Calculated properties

When hexagonal ordered Ta₁.₅Nb₀.₅S₃ (P6₃22, #182) is calculated with r2SCAN, the net magnetization is 0.00 μB/atom.
When hexagonal YMg₃Ga₂ (P6/mmm, #191) is calculated with r2SCAN, the ωp,min over all directions is 5.00 eV, the largest plasma energy ħω_p along any direction is 5.19 eV, the plasma energy along the a direction is 5.19 eV, the Drude plasma frequency for E ∥ b is 5.19 eV, the ωp (E ∥ c) is 5.00 eV and the root-mean-square Fermi speed ⟨v_F²⟩^(1/2) is 6.24 10⁵ m/s.
We ran Boltzmann equation in r2SCAN+U, with Ba's mass set to 87.6 on Ba4Cu2O7 (P21/c) (temperature: 300, mass of: Ba, mass: 87.6) and found that its directionally averaged κL at 300 K from the r2SCAN+U phonon BTE with one element's mass altered is 4.07 W/m-K, its lattice thermal conductivity along the most conductive direction at 300 K from the Boltzmann transport equation (r2SCAN+U, atomic mass of one element changed) is 4.18 W/m-K, its r2SCAN+U BTE phonon thermal conductivity κph in the direction of poorest heat conduction at 300 K, with one element's atomic mass changed is 3.97 W/m-K, its lattice thermal conductivity anisotropy ratio κ_max/κ_min at 300 K (BTE, r2SCAN+U, one element's mass changed) is 1.05, its directionally averaged lattice thermal conductivity of the isotopically pure crystal at 300 K from the Boltzmann transport equation using r²SCAN+U, with an altered atomic mass for one element is 4.07 W/m-K and its mean relative phonon linewidth at 300 K (BTE, r2SCAN+U, one element's mass changed) is 2.62 %.
We ran r2SCAN+rVV10 on trigonal InSb₂S₃ (P3̄m1, #164) and found that its volume per atom is 25.3 Å³ per atom.
We ran r2SCAN on cubic RhGa₂ (Fm3̄m, #225) and found that its net magnetization is 0.00 μB/atom.
When tetragonal Th₄CN₃ (I4/mmm, #139) is calculated with Eliashberg theory (on r2SCAN's linear response, with PBEsol's spin-orbit correction), the coherence length ξ of the defect-free superconductor from r2SCAN, with any correction for spin-orbit interaction is 52 nm, the r2SCAN λ⟨ω²⟩ with spin-orbit correction where applied is 727 meV² and the Allen-Dynes logarithmic average frequency ωln (r2SCAN, any SOC correction included) is 24.3 meV.
We ran PBEsol, on the structure from HSEsol, of the electrons alone, at long wavelengths on Na2CuAs (Cmcm) and found that its n (PBEsol) is 3.341 and its Δn (PBEsol) is 1.168.
We ran r2SCAN on tetragonal V₃P (P4₂/n, #86) and found that its volume per atom is 12.7 Å³ per atom.
When Ba7TiN6 (Pbcn) is calculated with r2SCAN, the density is 5.79 g/cc, the decomposition energy ΔEd (compound minus competing phases) is 35 meV per atom and the cohesive energy Ec is 4.28 eV/atom.
When rhombohedral Li₄YAs₂ (R3̄m, #166) is calculated with G0W0 from r2SCAN, the inelastic lifetime τ of 2 eV electrons in the G0W0 approximation is 3.4 fs, the G₀W₀ IMFP for 2 eV electrons is 1.5 nm, the G₀W₀ IMFP for 5 eV electrons is 0.8 nm, the τh at 2 eV (G₀W₀) is 12.4 fs and the G0W0 hole inelastic mean free path at 2 eV is 5.0 nm.
We ran r2SCAN, from the elastic constants on tetragonal GdVO₄ (I4₁/amd, #141) and found that its polycrystalline longitudinal sound velocity is 6.03 km s⁻¹, its transverse elastic wave velocity vt of the polycrystalline material is 2.98 km s⁻¹ and its Debye temperature θD calculated from elastic constants is 401 K.
When a (120)-oriented inverse perovskite Ba₃GeO surface (Pnma, #62) is calculated with r2SCAN (remark: perhaps lowered by a distortion), the surface formation energy is 0.55 J/m^2.